First-principles data

1. orthorhombic titanium monosilicide in Pnma, #62, free-standing 0.5 nm thick (001) film, 8 layers of atoms, each face ending in silicon and titanium, cut 1.13 Å above the Si/Ti layer beneath: r²SCAN interplanar spacing after geometry optimisation (planes 1 and 2 from the top, negative owing to their interchange) -0.214 Å, relaxed interlayer spacing d_2,3 (layers numbered from the top) 0.982 Å, relaxed interlayer spacing d_3,4 (layers numbered from the top) 0.205 Å
2. cubic nickel monoaluminide in Pm-3m, #221, step along [001] on the (110) surface, (430) vicinal, 14.2 Å terraces, step height 1 layer, no reconstruction, 2nd-lowest-energy edge termination (PBEsol, midpoint μ), min. CN = 8 at Ni, Al deficit 0.5 atoms/period vs bulk + terraces: GGA-PBEsol decrease in step formation energy per step period upon structural relaxation 49 meV, broken-bond count per step-edge repeat length (terrace contribution subtracted, neighbour cut-off 2.98 Å) 2, repeat distance along the step 2.86 Å, step height 2.02 Å
3. step Ti(CH3C(CH3)O)* → Ti* + CH3C(CH3)O* on the N/Ti-terminated TiN(100) surface: r²SCAN+rVV10//rev-vdW-DF2 (remark: the same calculation in rev-vdW-DF2 missed its lab check) E_a from the adsorbed reactant 2.00 eV
4. elementary step CH3CCHCCH2* + * → CH3CCHCCH* + H* on NiSi2(111) with Si termination: harmonic transition-state theory on r²SCAN+rVV10//rev-vdW-DF2 (remark: the same calculation in rev-vdW-DF2 missed its lab check on barriers) log₁₀ of the forward rate constant k_f (s⁻¹) at 200 °C -0.6, log₁₀ of the forward rate constant k_f (s⁻¹) at 300 °C 1.8, log₁₀ of the forward rate constant k_f (s⁻¹) at 400 °C 3.6, log10 k_b (s⁻¹ per site, unit coverages) at 300 °C 5.3
5. antipolar orthorhombic (Pbca) ZrO2 with Ga on 12.5% of the cation sites and F on 6.25% of the anion sites, stress-free, one quasi-random Zr28Ga4O60F4 cell: HSE06 on r²SCAN+rVV10 geometries (remark: not checked against measurements) energy relative to the polar orthorhombic Pca2_1 phase 21.7 meV per formula unit
6. I atom elimination from C2F5I upon gas-phase electron capture to leave the C2F5⁻ anion, parent molecule: pentafluoroiodoethane: PBE0-D3(BJ)//ωB97X-D3(BJ) (remark: not checked against measurements) reaction threshold energy from thermochemistry at 0 K 0.51 eV
7. H-covered GaN(0001), reaction GeH4(g) + H* → GeH3* + H2(g) (exchange with a surface group; the molecule's H atom bonds to the surface group's H atom, and the rest of the molecule stays on the surface) at a surface Ga atom, H on three top atoms in four, 1.05 nm² cell: transition-state theory on rev-vdW-DF2//r²SCAN+rVV10 (remark: not checked against measurements) decadic logarithm of the rate per available site in 1/s, from the gas phase over the barrier, at 1 Torr and 700 °C -0.6, decadic logarithm of the rate per available site in 1/s, from the gas phase over the barrier, at 1 Torr and 900 °C 0.2, decadic logarithm of the rate per available site in 1/s, from the gas phase over the barrier, at 1 Torr and 1100 °C 0.8, common logarithm of the rate constant in s⁻¹ for the adsorbed reactant to cross the barrier at 700 °C 5.5, common logarithm of the rate constant in s⁻¹ for the adsorbed reactant to cross the barrier at 900 °C 6.7, common logarithm of the rate constant in s⁻¹ for the adsorbed reactant to cross the barrier at 1100 °C 7.5
8. monoclinic indium gallium zinc oxide in P2/m, #10, lithium-on-zinc substitution, Ga and Zn ordered in rows, charge 0, spin 1/2, about C1 symmetry, nucleus: Ga with 4 O at 1.84 to 1.87 Å, 2.66 Å from the atom with the most spin: HSE (remark: the isotropic part lacks core polarization) gallium-69 hyperfine parameter along the principal axis of weakest coupling -31.5 MHz, middle principal value of A(⁶⁹Ga) by magnitude -31.9 MHz, largest-magnitude principal value of the ⁶⁹Ga hyperfine tensor -32.7 MHz
9. clean Cu(111) surface, Cl atom (bonded to 3 Cu of the surface; one of 3 alike) of reacted SnCl4 (split into Cl2Sn (on Cu) and 2 × Cl (on Cu)), adsorbed at a surface density of 1.14 × 10¹⁴ per cm²: RPBE ΔSCF on r²SCAN+rVV10 geometries (remark: not checked against measurements; other products may be lower) Cl 2p3/2 binding energy shift relative to Cl bonded to Sn in gas-phase SnCl4 (work function of the adsorbate-free surface added) -3.19 eV
10. NH2/NH-terminated β-Si3N4(0001) (6.0 NH2/nm², 6.0 NH/nm²), etch step (*N)2(*NH)Si(OH) + HF(g) → (*N)2SiF(OH)···*NH2 (HF adding across the Si-N back bond (to *NH)), computational cell spanning 1.50 nm² in the surface plane: rev-vdW-DF2//r²SCAN+rVV10 (remark: r2SCAN+rVV10 missed its lab check on barriers; a higher saddle may lie on the way) E_a (from the adsorbed state) 1.27 eV, energy of the transition state with respect to the infinitely separated reactants 0.58 eV, ΔE‡_rev 0.18 eV
11. gaseous C2F⁺, triplet, cation of: fluoroethynyl radical: ωB97X-D3(BJ) mode 1 harmonic frequency (3 modes sorted low to high) 201 cm-1, mode 2 harmonic frequency (3 modes sorted low to high) 1009 cm-1, mode 3 harmonic frequency (3 modes sorted low to high) 1905 cm-1
12. the reactant complex of the gas-phase reaction HF + cyclo[OSiH2OSiH2] → HOSiH2OSiH2F, singlet; second reactant: a molecular model of a siloxane ring of two Si; surface modeled: silica: r²SCAN-D4//ωB97X-D3(BJ) (remark: not checked against measurements) relative enthalpy at 298 K (vs. separated reactants) -30.8 kJ/mol
13. hexagonal Lu5Si3 in P63/mcm, #193, structure optimized with r2SCAN: r²SCAN + SOC + Boltzmann transport with a constant mean free path (remark: not checked against measurements) Δρ_⊥/ρ_0 (orbital, averaged over three axes, Bλ = 100 T·nm) 2.1 %, Δρ_⊥/ρ_0 (orbital, averaged over three axes, Bλ = 1000 T·nm) 45 %, relative resistivity change from orbital motion in a longitudinal magnetic field, averaged over three axes at Bℓ = 100 T nm 0.73 %, relative resistivity change from orbital motion in a longitudinal magnetic field, averaged over three axes at Bℓ = 1000 T nm 12 %
14. aqueous conversion of [Co(C3H6NO2)(H2O)4]⁺ (octahedral, quartet, ligand bound by 1 amine N and 1 carboxyl O) to [Co(C3H7NO2)(OH)(H2O)4]⁺ (octahedral, quartet, ligand bound by 1 carboxyl O, protonated at amine N), balanced by liquid water; ligand, in any protonation state: β-alaninate: LC-ωPBE-D3(BJ)/SMD//B3LYP-D4 with no outer waters (remark: not checked against measurements) standard-state Gibbs free energy change (25 °C) 37.0 kJ/mol
15. gas-phase reaction La(NEt2)3 + NH3 → La(NH2)(NEt2)2 + HNEt2: transition-state theory on PBE0-D3(BJ) (remark: not checked against measurements; the saddle lies below the separated products; the reactants first form a complex; the barrier from the reactants' complex may be much higher; at the collision or kT/h limit) log10 k_eff (s⁻¹) per molecule at 100 Pa co-reactant pressure and 200 °C 7.0
16. the gas-phase dissociation CoCl2(NHMe2) → CoCl(NHMe2) + Cl: ωB97M-V//ωB97X-D3(BJ) (remark: not checked against measurements) bond dissociation energy at 0 K 3.75 eV
17. interstitial H near the interface of nitrided SiO2 on the polar faces of 4H-SiC, 1.0 Å into the 4H-SiC from interface 1, the Si face, (0001), of 4H-SiC against nitrided SiO2, bonded to 1 C + 1 Si at charge +1, bonded to 2 Si at charge -1: HISS (remark: one site in one model; a metastable level in HSE06; the same calculation in HSE06 missed its lab check) ε(+1/0) − E_VBM, 4H-SiC 2.55 eV
18. abstraction reaction ZnCl2 + SiCl3 → ZnCl + SiCl4 in the gas phase: r²SCAN-D4//ωB97X-D3(BJ) enthalpy of reaction at 298 K -21.7 kJ/mol
19. Cl-exchanged Si(110):H (one H per top Si atom) with 2.4 H per nm² converted to Cl, removal of one surface atom as SiCl2(g), simulation cell with a 1.25 nm² cross-section parallel to the surface: HSE06//r²SCAN+rVV10 (remark: not checked against measurements; an upper bound) lowest-energy removal cost among the sites examined, any ligands taken off the surface 4.90 eV
20. the reaction cyclo[C(CCH2)CHCHCHCH]* → cyclo[C(C)CHCHCHCH]* + CH2* on Ni-terminated δ-Ni2Si(100) (axes b < a < c): RPBE//rev-vdW-DF2 (remark: not checked against measurements) ΔE_r (each adsorbed species calculated separately) 0.77 eV
21. IrBr4 + O⁻ channel of DEA to gaseous IrOBr4: B2GP-PLYP-D3(BJ)//ωB97X-D3(BJ) (remark: not checked against measurements; a ground state's spin is unsure) reaction threshold energy from thermochemistry at 0 K 1.88 eV
22. film of HfO2 on SiO2-covered Si(001), Si atom (bonded to 4 Si at 2.34 to 2.35 Å; 2.7 Å from the defect's centre; 7.2 Å into the Si from the Si/SiO2 interface at the channel's lower face) at interstitial H (charge -1; 7.4 Å into the Si from the Si/SiO2 interface at the channel's lower face) in a stack: PBEsol ΔSCF on HSE06 geometries (remark: atoms' shifts narrowly missed their lab check; one small model of the interface; the frozen core made Si's shifts 12% too large in test molecules) Si 2p core-level shift relative to the same atom in the defect-free structure -0.38 eV, ΔE_B^initial(Si 2p) vs. the same atom without the defect -0.35 eV, final-state (screening) contribution to the Si 2p binding energy shift relative to the same atom in the defect-free structure -0.03 eV
23. step in which adsorbed WO(OH) and adsorbed H react to give adsorbed WO and adsorbed H2O on W(110): rev-vdW-DF2 (remark: this method puts whole depositions too far uphill) ΔE_r (each adsorbed species calculated separately) 2.08 eV
24. tetragonal titanium trialuminide in I4/mmm, #139, iridium-on-titanium substitution: optB86b-vdW on r²SCAN geometries (remark: not checked against measurements) solution energy of Ir relative to bulk Ir and bulk Ti 0.17 eV
25. a Ga vacancy with added 3 H near the interface of amorphous Al2O3 on amorphous InGa3Zn2O8, 2.2 Å into the amorphous InGa3Zn2O8 from interface 1: HSE (remark: one site in one model; includes a wider rearrangement of the stack; not checked against measurements) total binding energy with respect to 3 isolated H atoms (positive = stable), with the charge state held at +2 13.75 eV, total binding energy with respect to 3 isolated H atoms (positive = stable), with the charge state held at +1 12.72 eV, total binding energy with respect to 3 isolated H atoms (positive = stable), with the charge state held at 0 13.24 eV, total detachment energy of 3 H to free atoms, Fermi level at the valence band edge of amorphous InGa3Zn2O8 14.82 eV, passivation energy gain relative to 3 free H atoms (positive = bound), for a midgap Fermi level in a-InGa3Zn2O8 13.24 eV
26. amorphous SiO2 with 4.1 OH per nm², tetrakis(ethylmethylamido)hafnium adsorbed on a full inhibitor layer of bis(dimethylamino)dimethylsilane (bound by SiMe2(NMe2)2 + H* → SiC4H12N* + C2H7N; 2.1 per nm²), less one molecule per cell,, 1.45 nm² cell: optB88-vdW//r²SCAN+rVV10 (remark: not checked against measurements; one patch of a glass that a learned potential made; the reference layer relaxed to a lower form; the slab has a lower form) non-dissociative adsorption energy (negative if bound) -1.29 eV
27. Pca2₁ Hf0.5Zr0.5O2 with 18.8% La on cation sites, compensated by vacancies on 4.69% of O sites, 0 GPa, Hf13Zr13La6O61 quasirandom supercell, single configuration: HSE (remark: not checked against measurements; the polar phase is strongly distorted) cell length a 5.306 Å, unit-cell edge b 5.149 Å, c 5.207 Å
28. monoclinic zirconium oxide, Sn_i migration, path: the lowest for long-range travel along one line, charge 0: GGA-PBEsol (remark: not checked against measurements) migration energy 2.25 eV
29. MoN(CO)3* → MoN(CO)2* + CO* on the Mo/N-terminated β-Mo2N(001) surface: rev-vdW-DF2 (remark: this method puts whole depositions too far uphill) ΔE_r (each adsorbed species calculated separately) -0.39 eV
30. GaAs (F-43m) at 6.25% Mg occupancy of the Ga site (1.4×10²¹ Mg atoms per cm³), periodically repeated neutral dopants, lattice constants fixed at the undoped r2SCAN values, no SOC: HSE06 on r²SCAN geometries (remark: not checked against measurements) carrier group velocity at the Fermi surface divided by that of the pristine host band, corrected for the array's zone folding 0.94, spectral weight of the band crossing E_F after unfolding 89 %, Mg-projected weight of the band at E_F 1.1 %, fraction of the band on the replaced host atom prior to doping, at the Fermi surface 1.8 %
31. La substituting for Hf paired with an O vacancy at the 180° domain wall on (110) in polar orthorhombic (Pca2₁) HfO2, with the tetragonal pattern reversed and the polar layers in register, charge +1, defect at (0, 0, 0) and (0.25, -0.25, 0.25) of the non-polar parent's cell, 3-fold O site, one defect per 73 Å² of wall: r²SCAN+rVV10 (remark: not checked against measurements; the wall slides freely from some places; uncorrected for its images' field, which can attract the wall) energy of attraction between the defect and the domain wall (negative if they repel) 1.121 eV
32. *BNB → *BN + *B over Mo(321): rev-vdW-DF2 (remark: this method missed its lab check; a lower path, on which other bonds change too, may exist) E_a from the adsorbed reactant 0.51 eV